First-principles data

r2SCAN+SOC run on potassium rubidium thallium iodide KRbTlI3 (space group C2/c) (remark: doubtful: it includes the strain energy of another functional's geometry) finished: K2TlI3–Rb2TlI3 mixing energy (Immm endmembers as reference) = 1.118 meV per atom
DFT (PBEsol) run on In4AlP3As2 (space group R3m) finished: mh* (harmonic average over directions) = 0.087 m0, Hill shear modulus = 31.52 GPa, E_VRH = 81.41 GPa, c11 = 113.2 GPa, c12 = 43.78 GPa
DFT-LDA run on rubidium magnesium antimonide RbMgSb (space group P4/nmm), at 0.5 GPa (remark: without LO-TO splitting) finished: highest optical phonon frequency at Γ = 268 cm-1
HSE06 hybrid DFT run on aluminum antimonide (space group P63/mmc) finished: DOS within ~0.2 eV of EF = 0.273 states/eV per atom, average electron speed at the Fermi level = 8.568 10⁵ m/s
DFT (PBEsol) run on intermetallic CaFe2Al3 (space group P4/mmm) (remark: doubtful: it relaxed to a cell whose proportions differ from the given one's by over 8%) finished: c13 = 69.34 GPa, c33 = 163.7 GPa, c44 = 86.44 GPa, maximum local spin moment = 0.581 μB, νH = 0.234, polycrystalline longitudinal elastic wave velocity vl = 6.693 km s⁻¹
PET-OMat-S (machine-learned potential) run on intermetallic Pt5In (space group P-62m), -1.6% biaxial strain in the (0001) plane (remark: without LO-TO splitting) finished: highest optical phonon frequency at Γ = 175 cm-1
PET-OMAD-S (machine-learned potential) run on intermetallic Nb2TaMo (space group Pmmm) finished: Hill shear modulus = 33.18 GPa, E_VRH = 93.69 GPa, νH = 0.412, polycrystalline longitudinal elastic wave velocity vl = 4.413 km s⁻¹, shear sound speed (polycrystalline) = 1.709 km s⁻¹, Debye temperature (elastic) = 224.8 K
optB88-vdW run on ordered Hf0.25Zr0.75Cl2 (space group R3m) finished: average volume per atom = 21.3 A^3/atom